At the HSE06 level, La3AsO [Pm-3m] shows a calculated band gap of 0.00 eV.